Simulation summary

- O_i close to the Si(001)–HfSiO4 boundary, HfSiO4 on the lower Si(001) face, interface 2, 0.5 Å into the Si, bonded to 3 Si for q = +2, to 2 Si for q = -2: HSE06 (remark: one site in one model; one charge is only metastable; its rebonding leaves an atom further out short of a bond; this method missed its lab check) transition level above valence band of amorphous HfSiO4 (0/-2) 5.70 eV, transition level below conduction band of amorphous HfSiO4 (0/-2) 0.20 eV